{"compound": "Hf6Sn2Ge", "space_group": "P-62m, no. 189", "method": "TM", "density of states within about 0.4 eV of the Fermi energy [states/eV per atom]": 0.427}
{"compound": "Nb3MoCo4Si4", "space_group": "Pm, no. 6", "method": "PBEsol", "density of states within about 0.4 eV of the Fermi energy [states/eV per atom]": 0.586, "energy relative to the composition-weighted average of NbCoSi and MoCoSi in their Pnma forms [meV/atom]": -1.483}
{"compound": "Mg5Zn4Al4", "space_group": "I4/m, no. 87", "method": "LDA", "density of states within about 0.4 eV of the Fermi energy [states/eV per atom]": 0.366}
{"compound": "Ti2Nb3CN4", "space_group": "P-6m2, no. 187", "system": "neutral N_C, cell size N_atoms = 40", "method": "SG4", "density of states within about 0.4 eV of the Fermi energy [states/eV per atom]": 0.498}